First-principles data

1. cubic hafnium(III) nitride (HfN) in #225, C at a vacancy trap on the N sublattice: r2SCAN+rVV10 on rescaled r2SCAN geometries (remark: not checked against measurements) base-10 logarithm of the number of vacancies per host atom needed to bind half of the carbon atoms at 100 °C -86.0, base-10 logarithm of the number of vacancies per host atom needed to bind half of the carbon atoms at 400 °C -47.3, base-10 logarithm of the number of vacancies per host atom needed to bind half of the carbon atoms at 800 °C -29.3
2. hexagonal titanium diboride (TiB₂) in #191, C at a vacancy trap on the B sublattice: RPBE on rescaled r2SCAN geometries (remark: not checked against measurements) base-10 logarithm of the number of vacancies per host atom needed to bind half of the carbon atoms at 100 °C -102.4, base-10 logarithm of the number of vacancies per host atom needed to bind half of the carbon atoms at 400 °C -56.5, base-10 logarithm of the number of vacancies per host atom needed to bind half of the carbon atoms at 800 °C -35.2
3. hexagonal dipalladium silicide (Pd₂Si) in #189, C at a vacancy trap on the Pd sublattice, lowest-energy Pd site: PBEsol on rescaled r2SCAN geometries (remark: not checked against measurements) base-10 logarithm of the number of vacancies per host atom needed to bind half of the carbon atoms at 100 °C -3.2, base-10 logarithm of the number of vacancies per host atom needed to bind half of the carbon atoms at 400 °C -2.2, base-10 logarithm of the number of vacancies per host atom needed to bind half of the carbon atoms at 800 °C -1.8